Calculated properties

compound, symmetry, system, method, work function φ [eV]
palladium germanide Pd3Ge4, R-3m, "(11-20)-oriented surface, 5.9 Å thick layer", r2SCAN meta-GGA, 4.70